Simulation summary

| crystal | case | method | remark | result |
|---|---|---|---|---|
| pristine α-Al2O3(0001) | C atom (in C2H5Zn; bonded to 3 H and C) of reacted ZnEt2 (split into C2H5Zn (on O) and C2H5 (on Al)), adsorbate coverage of 0.73 per nm² | PBEsol ΔSCF on r2SCAN+rVV10 geometries | its lab check passed, but had no case like this; other products may be lower | core-level C 1s binding energy (from the vacuum level of the adsorbate-free surface, calibrated to one measured line) 290.58 eV |
| uncovered (0001) face of cobalt | C atom (in C5MoO5; bonded to O and Mo; one of 2 alike) of reacted Mo(CO)6 (split into C5MoO5 (on Co) and CO (on Co)), adsorbate coverage of 1.19 per nm² | RPBE ΔSCF on r2SCAN+rVV10 geometries | its lab check passed, but had no case like this; other products may be lower | core-level C 1s binding energy (from the Fermi level, calibrated to one measured line) 285.59 eV |
| amorphous SiO2 with a surface OH density of 4.1 nm⁻² | C atom (in C4H10OSi; bonded to 3 H and C) of the adsorbed product of the step O-H* + O-Si(nPr)(OMe)2* → (O)2Si(nPr)(OMe)* + MeOH (earlier: Si(nPr)(OMe)3 binds at O-H and loses OMe as MeOH), adsorbate coverage of 0.69 per nm² | HSE06 ΔSCF on r2SCAN+rVV10 geometries | its lab check passed, but had no case like this; one small patch, and a learned potential made the glass; the surface is metastable, as it has a lower form; the product may have lower forms | core-level C 1s binding energy (from the vacuum level of the adsorbate-free surface, calibrated to one measured line) 290.68 eV |
| bare W(110) | C atom (in C8H24N4Ta; bonded to 3 H and N, and to W of the surface) of reacted Ta(NMe2)5 (split into C8H24N4Ta (on W) and C2H6N (on W)), coverage 0.88 per nm² | RPBE ΔSCF on r2SCAN+rVV10 geometries | its lab check passed, but had no case like this; other products may be lower | core-level C 1s binding energy (from the Fermi level, calibrated to one measured line) 285.38 eV |
| Si0.5Ge0.5(100), with OH on each dimer's Si and H on its Ge, on alternate sides of the row | C atom (in C6H18HfN3; bonded to 3 H and N; one of 6 alike) of the adsorbed product of the step O-H* + Hf(NMe2)4 → O-Hf(NMe2)3* + HNMe2, coverage 0.82 per nm² | PBEsol ΔSCF on r2SCAN+rVV10 geometries | its lab check passed, but had no case like this; one random arrangement of the alloy; the product may have lower forms | core-level C 1s binding energy (from the vacuum level of the adsorbate-free surface, calibrated to one measured line) 290.29 eV |
| uncovered (110) face of molybdenum | C atom (bonded to H and 2 N, and to Mo of the surface) of intact adsorbed imidazole, adsorbate coverage of 0.89 per nm² | r2SCAN ΔSCF on r2SCAN+rVV10 geometries | its lab check passed, but had no case like this | core-level C 1s binding energy (from the Fermi level, calibrated to one measured line) 285.16 eV |
| p(2×2) asymmetric-dimer reconstruction of clean Si(100) | C atom (bonded to 3 H and C) of intact adsorbed EtSH, adsorbate coverage of 0.85 per nm² | HSE06 ΔSCF on r2SCAN+rVV10 geometries | its lab check passed, but had no case like this; at best metastable, as a reacted form is lower | core-level C 1s binding energy (from the vacuum level of the adsorbate-free surface, calibrated to one measured line) 290.51 eV |
| uncovered (0001) face of ruthenium | C atom (bonded to 3 H and C; C-C 1.52 Å; one of 2 alike) of intact adsorbed AlEt3, adsorbate coverage of 0.99 per nm² | r2SCAN ΔSCF on r2SCAN+rVV10 geometries | its lab check passed, but had no case like this; partly dissociated, with a bond stretched by over 18% | core-level C 1s binding energy (from the Fermi level, calibrated to one measured line) 284.35 eV |
| a-Si3N4 surface at coverages of 4.3 nm⁻² for NH2 and 4.3 nm⁻² for NH | C atom (in C3H9Si; bonded to 3 H and Si; one of 3 alike) of reacted SiHMe3 (split into C3H9Si (on N) and H (on Si)), adsorbate coverage of 0.86 per nm² | HSE06 ΔSCF on r2SCAN+rVV10 geometries | its lab check passed, but had no case like this; one small patch, and a learned potential made the glass; the surface is metastable, as it has a lower form; other products may be lower | core-level C 1s binding energy (from the vacuum level of the adsorbate-free surface, calibrated to one measured line) 288.64 eV |
| uncovered (111) face of rhodium | C atom (in C8H10O2Ru; bonded to 2 H, C and Ru; one of 2 alike) of the adsorbed product of the step Ru(dmbd)(CO)3 → Ru(dmbd)(CO)2* + CO* (dmbd = 2,3-dimethylbutadiene), adsorbate coverage of 1.01 per nm² | PBEsol ΔSCF on r2SCAN+rVV10 geometries | its lab check passed, but had no case like this; the product may have lower forms; a charge-transfer final state, so the main line may lie higher | core-level C 1s binding energy (from the Fermi level, calibrated to one measured line) 283.40 eV |
| gaseous (benzene)(1,3-cyclohexadiene)ruthenium (Ru(C6H6)(chd)) | C atom (bonded to 2 H and 2 C; one of 2 alike), free gas-phase molecule | HSE06 ΔSCF on r2SCAN+rVV10 geometries | its lab check passed, but lacked some of these elements | core-level C 1s binding energy (from the vacuum level, calibrated to one measured line) 289.71 eV; core-level C 1s binding-energy shift (relative to C bonded to 4 H in gaseous CH4) -1.13 eV |
| clean RuAl(110) | C atom (in C12H13Ru; bonded to H, 2 C and Ru; one of 5 alike) of reacted (benzene)(1,3-cyclohexadiene)ruthenium (split into C12H13Ru (on Al and Ru) and H (on Ru)), adsorbate coverage of 1.00 per nm² | RPBE ΔSCF on r2SCAN+rVV10 geometries | its lab check passed, but had no case like this; other products may be lower | core-level C 1s binding energy (from the Fermi level, calibrated to one measured line) 284.22 eV |
| gaseous isopropoxodimethylaluminium (AlMe2(OiPr)) | C atom (bonded to H, O and 2 C), free gas-phase molecule | PBEsol ΔSCF on r2SCAN+rVV10 geometries | its lab check passed, but lacked some of these elements | core-level C 1s binding energy (from the vacuum level, calibrated to one measured line) 291.94 eV; core-level C 1s binding-energy shift (relative to C bonded to 4 H in gaseous CH4) 1.10 eV |
| amorphous InGaZnO4 with a surface OH density of 6.9 nm⁻² | C atom (bonded to 3 H and Al; C-Al 1.97 Å) of intact adsorbed AlMe2Cl, adsorbate coverage of 0.86 per nm² | PBEsol ΔSCF on r2SCAN+rVV10 geometries | its lab check passed, but had no case like this; one small patch, and a learned potential made the glass; the surface is metastable, as it has a lower form; a bond of the surface opens | core-level C 1s binding energy (from the vacuum level of the adsorbate-free surface, calibrated to one measured line) 288.35 eV |
| clean TiN(100) | C atom (bonded to 3 H and Si; one of 3 alike) of intact adsorbed SiMe3Cl, adsorbate coverage of 0.86 per nm² | r2SCAN ΔSCF on r2SCAN+rVV10 geometries | its lab check passed, but had no case like this; at best metastable, as a reacted form is lower; the hole is probably overscreened in this small cell | core-level C 1s binding energy (from the Fermi level, calibrated to one measured line) 285.86 eV |
| gaseous (1,5-cyclooctadiene)(ethylcyclopentadienyl)iridium (Ir(EtCp)(cod)) | C atom (bonded to 3 C and Ir), free gas-phase molecule | r2SCAN ΔSCF on r2SCAN+rVV10 geometries | its lab check passed, but lacked some of these elements | core-level C 1s binding energy (from the vacuum level, calibrated to one measured line) 290.18 eV; core-level C 1s binding-energy shift (relative to C bonded to 4 H in gaseous CH4) -0.66 eV; initial-state part of the C 1s shift (relative to C bonded to 4 H in gaseous CH4) 1.32 eV; final-state (screening) part of the C 1s shift (relative to C bonded to 4 H in gaseous CH4) -1.98 eV |
| clean GaN(10-10) | C atom (in CH3; bonded to 3 H, and to Ga of the surface) of reacted InMe3 (split into CH3In (on Ga and N), CH3 (on N) and CH3 (on Ga)), adsorbate coverage of 1.01 per nm² | HSE06 ΔSCF on r2SCAN+rVV10 geometries | its lab check passed, but had no case like this; other products may be lower | core-level C 1s binding energy (from the vacuum level of the adsorbate-free surface, calibrated to one measured line) 288.20 eV |
| gaseous butanal | C atom (bonded to 2 H and 2 C; C-C 1.52 Å), free gas-phase molecule | PBEsol ΔSCF on r2SCAN+rVV10 geometries | - | core-level C 1s binding energy (from the vacuum level, calibrated to one measured line) 290.93 eV; core-level C 1s binding-energy shift (relative to C bonded to 4 H in gaseous CH4) 0.09 eV |
| uncovered (111) face of iridium | C atom (in C2H5; bonded to 3 H and C) of reacted ZnEt2 (split into C2H5Zn (on Ir) and C2H5 (on Ir)), adsorbate coverage of 0.98 per nm² | PBEsol ΔSCF on r2SCAN+rVV10 geometries | its lab check passed, but had no case like this; other products may be lower | core-level C 1s binding energy (from the Fermi level, calibrated to one measured line) 283.46 eV |
| gaseous pentamethylcyclopentadiene (C5Me5H) | C atom (bonded to 3 H and C; C-C 1.49 Å; the higher in binding energy of 2 such; one of 2 alike), free gas-phase molecule | HSE06 ΔSCF on r2SCAN+rVV10 geometries | - | core-level C 1s binding energy (from the vacuum level, calibrated to one measured line) 290.38 eV; core-level C 1s binding-energy shift (relative to C bonded to 4 H in gaseous CH4) -0.46 eV |
| gaseous hexafluoroacetylacetone (enol) (Hhfac) | C atom (bonded to O and 2 C; C-O 1.23 Å, C-C 1.43 to 1.54 Å), free gas-phase molecule | HSE06 ΔSCF on r2SCAN+rVV10 geometries | - | core-level C 1s binding energy (from the vacuum level, calibrated to one measured line) 294.73 eV; core-level C 1s binding-energy shift (relative to C bonded to 4 H in gaseous CH4) 3.89 eV |
| gaseous N,N'-diisopropyl-N'',N''-dimethylguanidine (Hguan) | C atom (bonded to 3 H and C; C-C 1.53 Å; one of 2 alike), isolated molecule | PBEsol ΔSCF on r2SCAN+rVV10 geometries | - | core-level C 1s binding energy (from the vacuum level, calibrated to one measured line) 290.37 eV; core-level C 1s binding-energy shift (relative to C bonded to 4 H in gaseous CH4) -0.47 eV |
| pristine monoclinic HfO2(-111) | C atom (in C6H16NSi; bonded to 3 H and C; one of 4 alike) of reacted SiH3(NiPr2) (split into C6H16NSi (on O) and H (on Hf)), adsorbate coverage of 0.76 per nm² | HSE06 ΔSCF on r2SCAN+rVV10 geometries | its lab check passed, but had no case like this; other products may be lower | core-level C 1s binding energy (from the vacuum level of the adsorbate-free surface, calibrated to one measured line) 290.09 eV |
| clean Si-Co-Si trilayer-terminated CoSi2(111) | C atom (bonded to 3 H and C; one of 2 alike) of intact adsorbed HNEt2, adsorbate coverage of 0.91 per nm² | PBEsol ΔSCF on r2SCAN+rVV10 geometries | its lab check passed, but had no case like this; the hole is probably overscreened in this small cell | core-level C 1s binding energy (from the Fermi level, calibrated to one measured line) 285.32 eV |
| clean C54-TiSi2(001) | C atom (bonded to 3 H and C) of intact adsorbed GaEt3, adsorbate coverage of 0.64 per nm² | PBEsol ΔSCF on r2SCAN+rVV10 geometries | its lab check passed, but had no case like this; the thin slab distorts; the surface is metastable, as it has a lower form; at best metastable, as a reacted form is lower | core-level C 1s binding energy (from the Fermi level, calibrated to one measured line) 285.00 eV |
| bare Ta(110) | C atom (in C2H3O; bonded to 3 H and C) of reacted acetic acid (split into C2H3O (on Ta) and OH (on Ta)), coverage 0.81 per nm² | r2SCAN ΔSCF on r2SCAN+rVV10 geometries | other products may be lower | core-level C 1s binding energy (from the Fermi level, calibrated to one measured line) 284.75 eV |
| clean MgO(100) | C atom (bonded to 3 H and N; one of 8 alike) of intact adsorbed Hf(NMe2)4, adsorbate coverage of 0.71 per nm² | HSE06 ΔSCF on r2SCAN+rVV10 geometries | its lab check passed, but had no case like this | core-level C 1s binding energy (from the vacuum level of the adsorbate-free surface, calibrated to one measured line) 290.03 eV |
| bare Cu(111) | C atom (bonded to 2 F and C, and to Cu of the surface; one of 2 alike) of intact adsorbed C2F4, coverage 1.14 per nm² | RPBE ΔSCF on r2SCAN+rVV10 geometries | its lab check passed, but had no case like this | core-level C 1s binding energy (from the Fermi level, calibrated to one measured line) 286.76 eV |